Computed values

## La₂Pd₃Ag₆ (P6̄2m, no. 189)
DFT (r2SCAN) results
number of 4d electrons per silver atom in filled states: 9.8
normalized first moment of the occupied Ag 4d projected density of states about EF: -4.83 eV

## HfTi2Ni2Pd2As4 (Pm)
DFT (r2SCAN) results
number of 5d electrons per hafnium atom in filled states: 3.1
normalized first moment of the occupied Hf 5d projected density of states about EF: -3.32 eV
number of 3d electrons per titanium atom in filled states: 2.9
normalized first moment of the occupied Ti 3d projected density of states about EF: -2.27 eV
number of 3d electrons per nickel atom in filled states: 8.9
normalized first moment of the occupied Ni 3d projected density of states about EF: -2.04 eV

## Na₂LiTl₃I₆ (C2/m, no. 12)
r2SCAN+rVV10 results
number of 6s electrons per thallium atom in filled states: 2.0
band center ε_6s − E_VBM of occupied Tl states: -4.32 eV
number of 6p electrons per thallium atom in filled states: 0.9
number of 5p electrons per iodine atom in filled states: 5.5
band center ε_5p − E_VBM of occupied I states: -1.84 eV

## LaGd₂Mg₃Ir₂Pt (Amm2, no. 38)
DFT (r2SCAN) results
number of 5d electrons per lanthanum atom in filled states: 2.5
normalized first moment of the occupied La 5d projected density of states about EF: -2.56 eV
number of 4f electrons per lanthanum atom in filled states: 0.2
normalized first moment of the occupied La 4f projected density of states about EF: -1.91 eV
number of 5d electrons per gadolinium atom in filled states: 2.3
normalized first moment of the occupied Gd 5d projected density of states about EF: -2.54 eV

## Zr2InN (R-3m)
DFT (r2SCAN) results
number of 4d electrons per zirconium atom in filled states: 2.8
normalized first moment of the occupied Zr 4d projected density of states about EF: -2.80 eV
number of 5s electrons per indium atom in filled states: 1.1
normalized first moment of the occupied In 5s projected density of states about EF: -5.83 eV
number of 5p electrons per indium atom in filled states: 2.2
normalized first moment of the occupied In 5p projected density of states about EF: -2.86 eV

## GeSeBr (C2/m, no. 12)
r2SCAN+rVV10 results
number of 4s electrons per germanium atom in filled states: 1.3
band center ε_4s − E_VBM of occupied Ge states: -9.43 eV
number of 4p electrons per germanium atom in filled states: 2.3
number of 4p electrons per selenium atom in filled states: 4.3
band center ε_4p − E_VBM of occupied Se states: -2.39 eV
number of 4p electrons per bromine atom in filled states: 5.2

## Fr2RbNbTe4 (I-42m)
r2SCAN+rVV10 results
number of 5p electrons per tellurium atom in filled states: 4.7
band center ε_5p − E_VBM of occupied Te states: -1.14 eV

## Y₂In₂AlSn₃ (Pmmm, no. 47)
DFT (r2SCAN) results
number of 3p electrons per aluminum atom in filled states: 2.0
normalized first moment of the occupied Al 3p projected density of states about EF: -3.20 eV
number of 5s electrons per tin atom in filled states: 1.4
normalized first moment of the occupied Sn 5s projected density of states about EF: -7.20 eV
number of 5p electrons per tin atom in filled states: 2.5
normalized first moment of the occupied Sn 5p projected density of states about EF: -3.18 eV

## Th₈In (I4/mmm, no. 139)
DFT (r2SCAN) results
number of 5p electrons per indium atom in filled states: 1.9
normalized first moment of the occupied In 5p projected density of states about EF: -1.93 eV

## Sr2PdIn2 (C2/m)
DFT (r2SCAN) results
number of 4d electrons per palladium atom in filled states: 9.5
normalized first moment of the occupied Pd 4d projected density of states about EF: -2.95 eV
number of 5s electrons per indium atom in filled states: 1.5
normalized first moment of the occupied In 5s projected density of states about EF: -5.32 eV
number of 5p electrons per indium atom in filled states: 2.6
normalized first moment of the occupied In 5p projected density of states about EF: -1.67 eV

## SrPdPtBi₂ (P2₁/m, no. 11)
r2SCAN+rVV10 results
number of 6p electrons per bismuth atom in filled states: 3.6
normalized first moment of the occupied Bi 6p projected density of states about EF: -3.29 eV

## Mn3CAs (Cmcm)
DFT (r2SCAN) results
number of 3d electrons per manganese atom in filled states: 5.6
normalized first moment of the occupied Mn 3d projected density of states about EF: -2.85 eV
number of 2p electrons per carbon atom in filled states: 3.6
normalized first moment of the occupied C 2p projected density of states about EF: -4.49 eV
number of 4s electrons per arsenic atom in filled states: 1.7
normalized first moment of the occupied As 4s projected density of states about EF: -12.17 eV

## Ga(OH)₃ (R3̄, no. 148)
DFT (r2SCAN) results
number of 4s electrons per gallium atom in filled states: 0.5
band center ε_4s − E_VBM of occupied Ga states: -5.83 eV
number of 4p electrons per gallium atom in filled states: 0.8
band center ε_4p − E_VBM of occupied Ga states: -3.52 eV
number of 2p electrons per oxygen atom in filled states: 5.0
band center ε_2p − E_VBM of occupied O states: -2.48 eV

## Y₅ZnIn₄ (P4/mmm, no. 123)
DFT (r2SCAN) results
number of 5p electrons per indium atom in filled states: 2.3
normalized first moment of the occupied In 5p projected density of states about EF: -2.18 eV

## Cs2BaSnO4 (I-4)
r2SCAN+rVV10 results
number of 5p electrons per tin atom in filled states: 1.1
band center ε_5p − E_VBM of occupied Sn states: -2.16 eV
number of 2p electrons per oxygen atom in filled states: 5.2
band center ε_2p − E_VBM of occupied O states: -0.96 eV

## V₄OF₁₁ (P1, no. 1)
r2SCAN+U results
number of 3d electrons per vanadium atom in filled states: 2.9
band center ε_3d − E_VBM of occupied V states: -3.07 eV
number of 2p electrons per oxygen atom in filled states: 4.6
band center ε_2p − E_VBM of occupied O states: -4.22 eV
number of 2p electrons per fluorine atom in filled states: 5.6
band center ε_2p − E_VBM of occupied F states: -5.23 eV